DFT results

We ran r2SCAN+rVV10 on HfTeSe in P21/m and found that its wavelength (dip in reflectance) is 390 nm and its reflectance (dip in reflectance) is 22 %. We ran r²SCAN on IrP4 in P2_1/c and found that its wavelength (dip in reflectance) is 570 nm and its reflectance (dip in reflectance) is 32 %. When Ta4SnGeC2 in P-6m2 is calculated with r²SCAN, the wavelength (dip in reflectance) is 420 nm and the reflectance (dip in reflectance) is 43 %. When LiSc3Ru2 in P4/mmm is calculated with r²SCAN, the wavelength (dip in reflectance) is 420 nm and the reflectance (dip in reflectance) is 38 %. When AgIn2Se4 in P-42m is calculated with r2SCAN+rVV10, the wavelength (dip in reflectance) is 690 nm and the reflectance (dip in reflectance) is 11 %. We ran r²SCAN on V2WIr3 in P4/mmm and found that its wavelength (dip in reflectance) is 670 nm and its reflectance (dip in reflectance) is 54 %. When Mn3NiRh4 in Pmmm is calculated with r²SCAN, the wavelength (dip in reflectance) is 690 nm and the reflectance (dip in reflectance) is 60 %. When ZrPTe in Immm is calculated with r²SCAN, the wavelength (dip in reflectance) is 540 nm and the reflectance (dip in reflectance) is 39 %. When HfAuB in Cmcm is calculated with r²SCAN, the wavelength (dip in reflectance) is 450 nm and the reflectance (dip in reflectance) is 43 %. When NiBi3 in Im-3 is calculated with r2SCAN+rVV10, the wavelength (dip in reflectance) is 410 nm and the reflectance (dip in reflectance) is 55 %. When La2YAl2 in P4/mbm is calculated with r²SCAN, the wavelength (dip in reflectance) is 620 nm and the reflectance (dip in reflectance) is 47 %. When SrRuP in P4/nmm is calculated with r2SCAN+rVV10, the wavelength (dip in reflectance) is 470 nm and the reflectance (dip in reflectance) is 28 %. When ZrTi5N6 in C2/m is calculated with r²SCAN, the wavelength (dip in reflectance) is 420 nm and the reflectance (dip in reflectance) is 10 %. When Sr2AgZn4Ga3 in P-4m2 is calculated with r²SCAN, the wavelength (dip in reflectance) is 660 nm and the reflectance (dip in reflectance) is 60 %. We ran r²SCAN on Hf3Mn2Pt in P4/mmm and found that its wavelength (dip in reflectance) is 500 nm and its reflectance (dip in reflectance) is 51 %. When MgRu2Sn in P4/mmm is calculated with r²SCAN, the wavelength (dip in reflectance) is 660 nm and the reflectance (dip in reflectance) is 32 %. When BaSrZn2Ge2 in P-3m1 is calculated with r²SCAN, the wavelength (dip in reflectance) is 440 nm and the reflectance (dip in reflectance) is 34 %. We ran r2SCAN+rVV10 on La2AuSb4 in P-4m2 and found that its wavelength (dip in reflectance) is 600 nm and its reflectance (dip in reflectance) is 40 %. We ran r²SCAN on Fe4CoGa2 in R-3m and found that its wavelength (dip in reflectance) is 400 nm and its reflectance (dip in reflectance) is 43 %. We ran r²SCAN on fluorite-type purple plague and found that its wavelength (dip in reflectance) is 530 nm and its reflectance (dip in reflectance) is 16 %. We ran r²SCAN on SrSnSe2F in P4/nmm and found that its wavelength (dip in reflectance) is 600 nm and its reflectance (dip in reflectance) is 14 %. When La2TiIr3P4 in P-4m2 is calculated with r²SCAN, the wavelength (dip in reflectance) is 630 nm and the reflectance (dip in reflectance) is 40 %. We ran r²SCAN on MoGa5 in P6_322 and found that its wavelength (dip in reflectance) is 740 nm and its reflectance (dip in reflectance) is 55 %. When CaNiSn in C2/m is calculated with r²SCAN, the wavelength (dip in reflectance) is 450 nm and the reflectance (dip in reflectance) is 38 %.